Simulation summary

formula, symmetry, system, functional, result, lab value
scandium zirconate (Sc4Zr3O12), "R3, No. 146", -, DFT (r2SCAN), volume 11.7 Å³ per atom, -
SrPd8Cu4, I4/mmm, (101) surface, DFT (r2SCAN), surface energy 1.50 J/m², -
wurtzite MgSe, P63mc, (21-30) surface, DFT (r2SCAN), surface energy 0.52 J/m², -
LaYTe3, Cmcm, -, DFT (r2SCAN), shear modulus 20 GPa; Young's modulus 52 GPa, -
copper aluminum ditelluride (CuAlTe2), "I-42d, No. 122", -, HSE06+D3, volume 26.3 Å³ per atom, -
ZrSnF6, P2/c, -, PBE0, static dielectric constant 12.3, -
AgBe2GaSe4, "I-42m, No. 121", (1 0 2) slab, DFT (r2SCAN), surface energy 0.36 J/m², -
yttrium oxyorthogermanate (Y2GeO5), "C2/c, No. 15", -, Boltzmann equation in r²SCAN, "share of the lattice thermal conductivity that is tunnelling between modes at 300 K by the Boltzmann equation in r2SCAN 16.62 %; ratio of the best direction's lattice thermal conductivity to the worst's at 300 K by the Boltzmann equation in r2SCAN 1.12; lattice thermal conductivity in its worst direction at 300 K by the Boltzmann equation in r2SCAN 3.02 W/(m K); mean width of the phonons, as a share of their frequency, at 300 K by the Boltzmann equation in r2SCAN 2.17 %; mean lattice thermal conductivity in r2SCAN at 300 K 3.23 W/(m K)", -
cobalt digermanide (CoGe2), "Cmce, No. 64", -, DFT-PBEsol, density 8.07 g/cm³; energy above competing phases -8 meV/atom; states at Fermi level 0.37 per eV per atom, CoGe2 (face-centered orthorhombic): density 7.5 g/cm³
La4O12Ti3, "R-3, No. 148", -, r²SCAN+rVV10, magnetic moment 0.00 μB per atom, -
AgCaSb, "Pnma, No. 62", (2 1 0) slab, DFT (r2SCAN), surface energy 0.58 J/m², -
TlTiO(AsO4), Pna21, -, hybrid DFT (HSE06), formation energy -1.97 eV per atom, -